DFT results

compound; space group; case; theory; remark; result
I-transfer step from adsorbed BI2 to the Cu(111) surface, BI2* → BI* + I*; -; -; rev-vdW-DF2; "this method missed its lab check; no saddle, as the path falls straight to the products"; energy of the proposed path's top above the adsorbed reactant 0.02 eV
interstitial F in amorphous In-Ga-Zn oxide (In:Ga:Zn = 1:3:2); -; at a site where it rests at charge -1 as a fluoride ion, with F bonded to Zn at 2.04 Å, In at 2.22 Å, In at 2.23 Å, Fermi level at the conduction band minimum, against ½F2; HISS; "a learned potential made the glass; not checked against measurements; one site in one model"; formation energy (charge -1) -4.17 eV
free pair of neutral neon and cesium atoms; -; pair potential normalized to the Coulomb repulsion of the bare nuclei, lowest electronic state obtained; scalar-relativistic r2SCAN; not checked against measurements; "screening function (0.6 Å apart) 0.0471; screening function (0.7 Å apart) 0.0343; screening function (0.8 Å apart) 0.0244; screening function (0.9 Å apart) 0.0170; screening function (1 Å apart) 0.0120; screening function (1.1 Å apart) 0.00865"
the gas-phase reaction HfI4 + SiH3NHSiH3 → Hf(N(SiH3)2)I3 + HI; -; "second reactant: a molecular model of an imide bridge; surface modeled: silicon nitride"; transition-state theory with Eckart tunneling on PBE0-D3(BJ)//ωB97X-D3(BJ); "not checked against measurements; another of the model's groups binds in the highest saddle, which may lie too low"; "log10 of the rate constant in cm³ molecule⁻¹ s⁻¹ (100 °C, high-pressure limit) -23.1; log10 of the rate constant in cm³ molecule⁻¹ s⁻¹ (200 °C, high-pressure limit) -21.4; log10 of the rate constant in cm³ molecule⁻¹ s⁻¹ (300 °C, high-pressure limit) -20.3; log10 of the rate constant in cm³ molecule⁻¹ s⁻¹ (400 °C, high-pressure limit) -19.5"
gas-phase DEA reaction e⁻ + WS → W + S⁻; -; -; CCSD(T)//ωB97X-D3(BJ); "not checked against measurements; some of this molecule's thresholds have a large triples correction; includes a large, rough spin-orbit shift; a ground state's spin is unsure"; thermochemical threshold energy at 0 K 3.12 eV
Hf0.5Zr0.5O2 (polar orthorhombic Pca2₁) doped with Pb on 6.25% of the cation sublattice and charge-balanced by vacancies on 3.12% of O sites; -; 0 GPa, one Hf15Zr15Pb2O62 quasirandom supercell, lowest of the unconstrained ferroelectric switching paths found, 32 formula units; HSE06 on r2SCAN+rVV10 geometries; not checked against measurements; switching barrier 41.2 meV per formula unit
gaseous ZrF4(NMe3); -; name: tetrafluoro(trimethylamine)zirconium; PBE0-D3(BJ)//ωB97X-D3(BJ); "not checked against measurements; the ion is at best metastable; a dipole-bound anion wouldn't show in this basis"; adiabatic electron affinity -0.16 eV
GaAs (F-43m) with Si on 3.7% of the Ga sites (8.1×10²⁰ cm⁻³); -; periodic array of neutral dopants, at the undoped r2SCAN lattice, no spin-orbit coupling; HSE06 on r2SCAN geometries; not checked against measurements; "number of free electrons per dopant 1; calculated band gap of the undoped host 1.318 eV"
SiH3SiHSiH3_ad on the Si termination of tetragonal MoSi2(112) already bearing Mo adatoms at an areal density of 19.4 nm⁻²; -; slab area 1.24 × 10⁻¹⁴ cm² per cell; rev-vdW-DF2; "the surface itself rearranges; a bond is so stretched that an adsorbate may be little more than its pieces; the layer rearranges into a lower form than its reference; an adsorbed state may be short-lived"; "shortest bond from adsorbate Si to surface Mo 2.45 Å; shortest bond from adsorbate H to surface Mo 1.76 Å; longest Si-H bond length within the adsorbate 1.75 Å; longest Si-Si bond length within the adsorbate 2.92 Å"
a-In–Ga–Zn–O with cation ratio In:Ga:Zn = 2:1:3; -; "In atom (neighbours O at 2.10, 2.13, 2.19, 2.20, 2.27 and 2.37 Å; nearest metal In at 3.06 Å; 5.25 Å from the defect) at an O vacancy (charge +1; the missing O was bonded to 2 In and 1 Zn; nearest metals In at 2.1 Å, In at 2.3 Å, Zn at 2.3 Å, In at 3.0 Å and In at 3.2 Å)"; r²SCAN; "a learned potential made the glass; this form is never the stable one in HSE06"; "net s spin on the atom (in its PAW sphere) 0.003 electrons; net p spin on the atom (in its PAW sphere) 0.002 electrons; net d spin on the atom (in its PAW sphere) 0.001 electrons"
wurtzite AlN with B on 16.7% of the cation sites; -; stress-free, one quasi-random Al40B8N48 cell, uniform polarization reversal through the layered hexagonal structure; r2SCAN+rVV10; -; "spontaneous polarization (half the charge switched along c) 143.3 μC/cm²; mean travel of the anions relative to the cations 1.150 Å; effective charge of an anion over its travel -2.97 e"
unsupported (111) nanosheet comprising 5 cationic layers of c-ZrO2 (Fm-3m); -; at -1.5% biaxial strain, bare, held to its symmetry; r2SCAN+rVV10; not checked against measurements; "in-plane stress along the cell's 7.08 Å edge (of the equally strained bulk crystal, positive if tensile) -4.92 GPa; in-plane stress perpendicular to the cell's 7.08 Å edge (of the equally strained bulk crystal, positive if tensile) -4.94 GPa; in-plane shear stress magnitude along the cell's 7.08 Å edge (of the equally strained bulk crystal) 0.02 GPa"
H-terminated Si(001)-(2×1) apart from the reaction site, with one subsurface Sb atom directly below the reaction site; -; reaction Si2H6(g) → SiH3* + SiH3* (dissociative adsorption) at the two atoms of one dimer (bare Si and bare Si), slab model with a 2.36 nm² lateral cell; transition-state theory on HSE06-D3(BJ)//r2SCAN+rVV10; "r2SCAN+rVV10 missed its lab check on barriers; a lower path may exist"; "log10 of the rate of crossing the barrier in s⁻¹ (from the gas at 1 Torr, per free site, 400 °C) -5.4; log10 of the rate of crossing the barrier in s⁻¹ (from the gas at 1 Torr, per free site, 600 °C) -3.7; log10 of the rate of crossing the barrier in s⁻¹ (from the gas at 1 Torr, per free site, 800 °C) -2.5; log10 of the rate of crossing the barrier in s⁻¹ (from the gas at 1 Torr, per free site, 1000 °C) -1.7; log10 of the rate constant of crossing the barrier in s⁻¹ (from the adsorbed state, 400 °C) 0.6; log10 of the rate constant of crossing the barrier in s⁻¹ (from the adsorbed state, 600 °C) 3.2"
vacant O site with 2 of the surrounding O atoms replaced by 2 N near the SiO2/InGaZnO4 interface (both amorphous, model 2); -; a-InGaZnO4 side of interface 2, d = 0.5 Å; r²SCAN; "one site in one model; a metastable level in HSE06; the glass itself may hold the carrier; includes a wider rearrangement of the stack; the same calculation in HSE06 missed its lab check"; transition level above valence band of amorphous InGaZnO4 (+1/0) 0.42 eV
hydroxylated w-ZnO(0001) with a bridging OH coverage of 5.6 nm⁻²; -; "F atom (in F5W; bonded to W, and to Zn of the surface) of the adsorbed product of the step O-H* + WF6 → O-WF5* + HF, surface concentration Γ = 0.92 nm⁻²"; r2SCAN ΔSCF on r2SCAN+rVV10 geometries; "not checked against measurements; the slab has an unscreened polarization field; the product may have lower forms"; "core-level F 1s binding-energy shift (relative to F bonded to W in gaseous WF6) -5.74 eV; initial-state part of the F 1s shift (relative to F bonded to W in gaseous WF6) -4.31 eV; final-state (screening) part of the F 1s shift (relative to F bonded to W in gaseous WF6) -1.43 eV"
a-In–Ga–Zn–O with cation ratio In:Ga:Zn = 5:1:3; -; "Zn atom (bonded to 4 O; 3.51 Å from the defect) at an O vacancy (charge +2; the missing O was bonded to 2 In, 1 Ga and 1 Zn; nearest metals In at 2.3 Å, In at 2.3 Å, Zn at 2.5 Å, Ga at 2.9 Å and In at 3.3 Å)"; LAK on r2SCAN geometries; "such values missed their lab check; a learned potential made the glass; the structure isn't a minimum in HSE06; includes a lasting rearrangement of the glass"; quadrupole coupling C_Q of ⁶⁷Zn 37.0 MHz
gas-phase dissociation HfCl(OMe)2⁺ → Hf(OMe)2 + Cl⁺; -; -; ωB97M-V//ωB97X-D3(BJ); not checked against measurements; dissociation energy at 0 K 11.50 eV
4H-carborundum; P63mc, hexagonal; Au at an interstitial site, most favourable atomic arrangement for each defect charge; DD-r2SCAN; not checked against measurements; "transition level above valence band (+1/-1) 2.40 eV; pressure coefficient of the transition level's height above the valence band (+1/-1) 11 meV/GPa; pressure coefficient of the transition level's depth below the conduction band (+1/-1) -8 meV/GPa"
gas-phase dissociation Ru(CO)(CNMe)⁻ → Ru(CNMe)⁻ + CO; -; CNMe: methyl isocyanide; ωB97M-V//ωB97X-D3(BJ); not checked against measurements; dissociation energy at 0 K 1.79 eV
fragmentation of adsorbed SiFCH3 into CH3 and SiF adspecies on Si-terminated NiSi2(111); -; -; harmonic transition-state theory on rev-vdW-DF2; this method missed its lab check on barriers; "log10 of the forward rate constant in s⁻¹ (200 °C) -0.3; log10 of the forward rate constant in s⁻¹ (300 °C) 1.9; log10 of the forward rate constant in s⁻¹ (400 °C) 3.5; log10 of the backward rate constant in s⁻¹ (300 °C, per site at unit coverages) 0.8"
amorphous SiO2 film with W(110) top and bottom electrodes and 1.8 × 10¹⁴ cm⁻² of extra oxygen; -; model's only Si atom bonded to two O, two W and one Si in the amorphous SiO2 in a stack; PBEsol on r2SCAN geometries; "atoms' shifts narrowly missed their lab check; one small model of the interface; the stack has a lower, rebuilt form; the shift's zero is unsure by a few tenths of an eV; the frozen core made Si's shifts 12% too large in test molecules"; initial-state Si 2p binding-energy shift (relative to the mean line 3 to 5.5 Å from the metal in the amorphous SiO2) -0.69 eV
the aqueous conversion of [TiO(C6H4O2)(OH)2]²⁻ (square pyramidal, singlet, ligand bound by 2 phenolic O) to [Ti(C6H4O2)(OH)4]²⁻ (octahedral, singlet, ligand bound by 2 phenolic O); -; "balanced by liquid water; ligand, in any protonation state: catecholate"; ωB97M-V/SMD//B3LYP-D4 with 12 explicit outer waters and a learned potential's vibrations; "not checked against measurements; unsure by about 10 kJ/mol"; standard Gibbs energy change at 25 °C 18.0 kJ/mol
amorphous phase of InGaZnO4 (3 K/ps quench); -; "In atom (bonded to 6 O; to 5 O without the defect; 3.26 Å from the defect) at interstitial H (charge -1; as a hydroxyl; nearest metals Zn at 2.4 Å, Ga at 2.5 Å, In at 2.6 Å, In at 2.7 Å and Zn at 3.0 Å)"; HSE06 on r2SCAN geometries; "such values missed their lab check, which had only other elements; a learned potential made the glass; it may ionize in a larger cell; metals trap two of the electrons, and in HSE06 such forms are almost never as stable as charge +1; includes a lasting rearrangement of the glass; the sign means little, as η is near 1"; quadrupole coupling C_Q of ¹¹⁵In 125 MHz
the gas-phase dissociative electron attachment e⁻ + SiH(OH) → Si(OH)⁻ + H; -; -; CCSD(T)//ωB97X-D3(BJ); not checked against measurements; thermochemical threshold energy at 0 K 2.74 eV